Computed values

| compound | case | method | remark | result |
|---|---|---|---|---|
| otherwise Cl-passivated Si(001)-(2 × 1) surface | reaction SiH3Cl(g) → SiH3* + Cl* (dissociative adsorption) at the two atoms of one dimer (bare Si and bare Si), simulation box cross-sectional area: 2.36 nm2 | transition-state theory on HSE06-D3(BJ)//r2SCAN+rVV10 with a ωB97M-V cluster correction | r2SCAN+rVV10 missed its lab check on barriers | log10 k for the surface reaction of the adsorbed reactant (k in s⁻¹, 1000 °C) 10.9 |
| a-SiO₂ slab with a surface OH concentration of 4.1 per nm² | reaction O-H* + AlMe3 → O-AlMe2* + CH4 (first ligand exchange), simulation box cross-sectional area: 1.45 nm2 | transition-state theory on HSE06-D3(BJ)//r2SCAN+rVV10 with a CCSD(T) cluster correction | r2SCAN+rVV10 missed its lab check on barriers; one patch of a glass that a learned potential made | log10 k for the surface reaction of the adsorbed reactant (k in s⁻¹, 100 °C) 9.4; log10 k for the surface reaction of the adsorbed reactant (k in s⁻¹, 200 °C) 10.2; log10 k for the surface reaction of the adsorbed reactant (k in s⁻¹, 300 °C) 10.6; log10 k for the surface reaction of the adsorbed reactant (k in s⁻¹, 400 °C) 11.0 |